Simulation summary

| formula | space group | functional | shortest distance from W to its first shell of neighbours [Å] | longest distance from W to its first shell of neighbours [Å] |
|---|---|---|---|---|
| MoWO6 | P21/m | rev-vdW-DF2 | 1.708 | 2.033 |